Calculated properties

overall reaction MoI4(g) + 10/3 SiH3N(CH3)2(g) -> MoSi2(s) + 4/3 SiI3N(CH3)2(g) + 2 CH3NCH2(g) + 6 H2(g) | ωB97M-V with measured sublimation enthalpies and rev-vdW-DF2's formation energy of the solid (remark: this method missed its lab check) | ΔH_rxn(298 K) -2.14 eV
clean (0001) surface of hexagonal La2O3, surface O atom (bonded to 2 La, and to C of the adsorbate; 1.6 Å above the adsorbate-free surface's top heavy atom) beside reacted hexafluorobutadiene (split into 3 × F (on La) and C4F3 (on La and O)), coverage = 0.83/nm2 | PBEsol ΔSCF on r2SCAN+rVV10 geometries (remark: its lab check passed, but had no case like this; the substrate's O line converged slowly; other products may be lower; a little less sure, as it converged slowly) | oxygen 1s core-electron binding energy shift (ΔCEBE) from the same level in the substrate 4.32 eV
gas-phase conversion of Mo(CH3O)2F4 to Mo(CH3O)3F3 via protonolysis by CH3OH with release of HF | PW6B95-D3(BJ)//ωB97X-D3(BJ) (remark: the same calculation in ωB97M-V missed its lab check on activation energies) | 298 K activation enthalpy for the singlet channel measured from the separated-reactant asymptote 40.0 kJ mol⁻¹
wurtzite AlN with Ca on 16.7% of the cation sites and Si on 16.7% of the cation sites, (0001) film at -3% biaxial strain, one quasi-random Al32Ca8Si8N48 cell | r2SCAN+rVV10 | average first-shell bond length of N 1.846 Å
amorphous InGaZnO_x (In/Ga/Zn molar ratio 1/3/6), Ga atom (bonded to 4 O; 3.00 Å from the defect) at an O vacancy (charge +2; the missing O was bonded to 1 Ga and 2 Zn; nearest metals Zn at 2.3 Å, Zn at 2.4 Å, Ga at 2.5 Å, Zn at 2.9 Å and Ga at 3.0 Å) | r²SCAN (remark: not checked against measurements; a learned potential made the glass; without the cell's charged background, about 0.2 eV higher per unit of positive charge; with the core hole its sign may differ) | ΔEB(Ga 1s, initial state) with respect to the pristine-film Ga average -0.01 eV | initial-state ΔBE(Ga 1s) vs. the same atom without the defect 0.04 eV
Mg3CdTe4 (P-43m), Ge on Te's site, an ordered alloy | DD-RSH-CAM (remark: spin-orbit coupling matters here, and is left out) | transition level (+4/+2) above Ev 0.64 eV | transition level (+4/+2) below Ec 2.71 eV | acceptor level (0/-1) above Ev 1.80 eV | acceptor level (0/-1) below Ec 1.55 eV | double acceptor level (-1/-2) above Ev 2.56 eV | double acceptor level (-1/-2) below Ec 0.80 eV
MgO(100) with 2 Cl substituted for each O at 2.8 per nm², from the bare surface, recoil ejection of Mg from the surface, kick along the outward normal to Mg, 1 Mg-O and 3 Mg-Cl bonds to the surface, 0.40 Å below the highest atom, 1.41 nm² cell at 0 K, one trajectory at 11.14 eV recoil | r2SCAN molecular dynamics | peak restoring force on Mg 4.21 eV/Å | Mg rise at F_max 2.06 Å | emission angle with respect to the normal at the moment the magnesium escapes the surface 12 degrees | lateral kinetic energy of the Mg atom as it clears the surface 0.04 eV | substrate kinetic energy as the magnesium atom escapes from the surface 0.88 eV | maximum substrate atom displacement at the moment of Mg escape 0.99 Å
diniobium nitride (P-31m), Os_i diffusion | RPBE on r2SCAN geometries (remark: not checked against measurements) | in-plane migration barrier, (001) plane 2.11 eV | migration energy for three-dimensional diffusion 2.78 eV | formation energy of the highest transition state for Os migration, referenced to bulk Os 7.21 eV